InSnI₃(110) surface (No. 12), 8.6 Å film | PET-OMAD-S+D3(BJ) (machine-learned potential) | surface energy 0.3 J m-2
Y₂GaSi₂(100) surface (No. 71), 6.0 Å film | r2SCAN+D3(BJ) | surface energy 1.6 J m-2
La4AgAl (P4/mmm), (110) surface, 10.9 Å film | vdW-DF-cx (remark: doubtful: it includes the strain energy of another functional's geometry) | surface energy 1.1 J m-2
PtNi2 (C2/m), (100) surface, 7.7 Å film | MEAM (force field) | surface energy 2.2 J m-2
ScPdAg(010) surface (No. 63), 13.7 Å film | r2SCAN+SOC | surface energy 1.7 J m-2
Hf₂AlSi₂(100) surface (No. 71), 5.7 Å film | HISS (remark: doubtful: it includes the strain energy of another functional's geometry) | surface energy 2.0 J m-2
AgInSn₂(110) surface (No. 123), 11.7 Å film | PBEsol | surface energy 0.5 J m-2
NpOSe (P4/nmm), (100) surface, 7.6 Å film | PBEsol | surface energy 1.0 J m-2